DFT results

Compound & Case & Theory & Remark & m(Al(OH)) within the atomic spheres at t = 7.32 fs [μB] & m(Al(OH)) within the atomic spheres at t = 15.16 fs [μB] & m(Al(OH)) within the atomic spheres at t = 24.03 fs [μB] & m(Al(OH)) within the atomic spheres at t = 37.53 fs [μB] & m(Al(OH)) within the atomic spheres at t = 58.53 fs [μB] & m(Al(OH)) within the atomic spheres at t = 87.03 fs [μB] \\
\hline
AlN(0001) with every top Al capped, three quarters by OH and one quarter by H$_2$O & recoil ejection of Al(OH) from the surface, recoil: 12.62 eV to whole Al(OH), direction: outward normal, Al-N bonds to surface: 3, depth of group's Al below highest atom: 2.28 Å, cell: 1.00 nm², temperature: 0 K, one trajectory & r2SCAN molecular dynamics & may be off, as the trajectory didn't conserve energy well & 0.00 & 0.00 & 0.00 & 0.00 & 0.32 & 0.11 \\